First-principles data

Q: What does LAK give for As₂S₂Te (space group R3m)?
A: The electron band mass is 0.16 m_0.

Q: What does mBJ give for Ba2SrAs2 (space group P-3m1)?
A: The computed direct band gap is 1.360 eV.